Simulation summary

According to DFT (r2SCAN), tetragonal Sr$_{2}$Zn (I4/mmm) has a density of electronic states at ε$_{F}$ of 0.48 per eV per atom.
According to DFT (r2SCAN), Ti3RhPd2 (Pmmm) has a density of electronic states at ε$_{F}$ of 0.96 per eV per atom.
According to DFT (r2SCAN), YMn3Ni2 (Amm2, orthorhombic) has a density of electronic states at ε$_{F}$ of 0.62 per eV per atom.
According to DFT (r2SCAN), Sr2Al (C2/m) has a density of electronic states at ε$_{F}$ of 0.50 per eV per atom.
According to r2SCAN+rVV10, triclinic (O$_{2}$)RhF$_{6}$ (P$\bar{1}$) has a density of electronic states at ε$_{F}$ of 0.27 per eV per atom.
According to DFT (r2SCAN), tetragonal Mo$_{2}$CoB$_{2}$ (P4/mbm) has a density of electronic states at ε$_{F}$ of 0.45 per eV per atom.
According to r2SCAN+rVV10, orthorhombic Ba$_{3}$Cu (Cmcm) has a density of electronic states at ε$_{F}$ of 0.57 per eV per atom.
At the r2SCAN+rVV10 level, monoclinic Ba$_{8}$RhAu$_{2}$ (C2/m) shows a density of electronic states at ε$_{F}$ of 0.74 per eV per atom.
At the r2SCAN+rVV10 level, monoclinic Ba$_{6}$IrN (C2/m) shows a density of electronic states at ε$_{F}$ of 0.56 per eV per atom.
At the DFT (r2SCAN) level, monoclinic Sr$_{4}$Ca$_{3}$Ag$_{2}$ (C2/m) shows a density of electronic states at ε$_{F}$ of 0.56 per eV per atom.
According to DFT (r2SCAN), tetragonal BaSr$_{3}$Mg$_{2}$ (P4/mmm) has a density of electronic states at ε$_{F}$ of 0.61 per eV per atom.
According to DFT (r2SCAN), monoclinic Ti$_{2}$Pd$_{3}$Al (P2/m) has a density of electronic states at ε$_{F}$ of 0.50 per eV per atom.
According to DFT (r2SCAN), orthorhombic CrNi$_{5}$Pt$_{2}$ (Pbam) has a density of electronic states at ε$_{F}$ of 1.08 per eV per atom.
According to DFT (r2SCAN), Y2ZrNi2 (Immm) has a density of electronic states at ε$_{F}$ of 0.94 per eV per atom.
At the r2SCAN+rVV10 level, Ba4PN (P2/m) shows a density of electronic states at ε$_{F}$ of 0.30 per eV per atom.
At the r2SCAN+U level, monoclinic InW$_{2}$O$_{2}$F$_{6}$ (Cm) shows a density of electronic states at ε$_{F}$ of 0.064 per eV per atom.
According to DFT (r2SCAN), orthorhombic SrCa$_{2}$Ge (Cmcm) has a density of electronic states at ε$_{F}$ of 0.21 per eV per atom.
According to DFT (r2SCAN), monoclinic BaSr$_{5}$ (C2/m) has a density of electronic states at ε$_{F}$ of 0.32 per eV per atom.
At the DFT (r2SCAN) level, tetragonal Ba$_{5}$Si$_{2}$Sb (I4/mcm) shows a density of electronic states at ε$_{F}$ of 0.022 per eV per atom.
According to DFT (r2SCAN), tetragonal UCu$_{2}$Si$_{2}$ (I4/mmm) has a density of electronic states at ε$_{F}$ of 0.44 per eV per atom.
According to r2SCAN+U, BiW4O12 (Fmmm) has a density of electronic states at ε$_{F}$ of 0.11 per eV per atom.
At the DFT (r2SCAN) level, rhombohedral BaSr$_{3}$Ca$_{3}$ (R$\bar{3}$) shows a density of electronic states at ε$_{F}$ of 0.44 per eV per atom.
According to DFT (r2SCAN), tetragonal SrCa$_{4}$Zn (P4/mmm) has a density of electronic states at ε$_{F}$ of 0.64 per eV per atom.
At the DFT (r2SCAN) level, tetragonal TiV$_{2}$Ru$_{3}$ (P4/mmm) shows a density of electronic states at ε$_{F}$ of 0.71 per eV per atom.